[PET-MAD-S 1.6 (machine-learned potential)] monoclinic Sc6BC [P2/m], -1.6% biaxial strain in the (001) plane: energy relative to the unstrained cell = 5.155 meV/atom, mean in-plane stress, positive in tension = -2.571 GPa
[PET-OMat-S (machine-learned potential)] ZnAl2O4 spinel [Fd-3m], +1% uniaxial strain along [110], other dimensions held: energy relative to the unstrained cell = 1.046 meV/atom, uniaxial stress, positive in tension = 3.430 GPa
[revTPSS] orthorhombic In2GaAlN4 [Amm2], -0.5% uniaxial strain along [100]: energy relative to the unstrained cell = 0.271 meV/atom, uniaxial stress, positive in tension = -0.984 GPa
[WC] CdAs2 [I4122], -1% biaxial strain in the (110) plane: energy relative to the unstrained cell = 1.813 meV/atom, mean in-plane stress, positive in tension = -1.096 GPa
[MACE-MPA-0 (machine-learned potential)] monoclinic Ag3Au3In2 [C2], +2% biaxial strain in the (001) plane: energy relative to the unstrained cell = 4.230 meV/atom, mean in-plane stress, positive in tension = 1.794 GPa
[PBEsol] monoclinic Si5Ge3Sn2 [Cm], +1.5% uniaxial strain along [001]: energy relative to the unstrained cell = 2.147 meV/atom, uniaxial stress, positive in tension = 2.034 GPa
[rev-vdW-DF2] W2Mo2S5Te3 [P3m1], -2.4% uniaxial strain along [11-20], other dimensions held: energy relative to the unstrained cell = 7.797 meV/atom, uniaxial stress, positive in tension = -5.115 GPa
[MACE-MPA-0 (machine-learned potential)] hexagonal ScFe5 [P6/mmm], +1.5% shear strain between [1-100] and [11-20]: energy relative to the unstrained cell = 0.727 meV/atom, shear stress = 1.142 GPa
[MACE-MPA-0 (machine-learned potential)] orthorhombic LaSc2Si4 [Immm], -0.5% biaxial strain in the (001) plane: energy relative to the unstrained cell = 0.590 meV/atom, mean in-plane stress, positive in tension = -0.977 GPa
[EAM (force field)] tetragonal Co2PdFe4 [I4mm], +1.6% biaxial strain in the (110) plane: energy relative to the unstrained cell = 5.840 meV/atom, mean in-plane stress, positive in tension = 4.728 GPa
[SOGGA] Pb3Sn3Se4Te2 [C2/m], +6.75% shear strain between [010] and [001]: energy relative to the unstrained cell = 6.156 meV/atom, shear stress = 0.942 GPa
[PET-OMat-S (machine-learned potential)] rhombohedral magnesium aluminium oxide [R3m], -1.2% uniaxial strain along [11-20]: energy relative to the unstrained cell = 1.186 meV/atom, uniaxial stress, positive in tension = -3.286 GPa
[EAM (force field)] Cu7Ag2 [P-31m], +1.5% shear strain between [0001] and [1-100]: energy relative to the unstrained cell = 0.374 meV/atom, shear stress = 0.605 GPa
[PET-OMat-S (machine-learned potential)] orthorhombic Sc2VAsO8 [Amm2], +1.5% biaxial strain in the (001) plane: energy relative to the unstrained cell = 3.034 meV/atom, mean in-plane stress, positive in tension = 2.409 GPa
[r2SCAN] La4NiO8 [Cmmm], +1% uniaxial strain along [001], other dimensions held: energy relative to the unstrained cell = 0.674 meV/atom, uniaxial stress, positive in tension = 1.915 GPa
[PET-OMat-S (machine-learned potential)] MoB [I41/amd], +3% uniaxial strain along [001]: energy relative to the unstrained cell = 9.599 meV/atom, uniaxial stress, positive in tension = 9.390 GPa